Computed values

Pr-doped antipolar orthorhombic Pbca ZrO₂ with 18.8% Pr on the cation sites and 4.69% charge-compensating O vacancies on the O sites (zero stress, one Zr₂₆Pr₆O₆₁ special quasirandom structure (SQS)) was studied in DFT (r2SCAN) (remark: not checked against measurements), where its energy relative to the monoclinic phase equals -0.4 meV per formula unit.
Within HSE06 on r²SCAN+rVV10 geometries, Al/P-codoped HfO₂ in the antipolar Pbca phase, 6.25 cation% Al and 6.25 cation% P (zero stress, one Hf₂₈Al₂P₂O₆₄ special quasirandom structure (SQS)) (remark: not checked against measurements) is found to have an energy relative to the monoclinic phase of 121.5 meV per formula unit.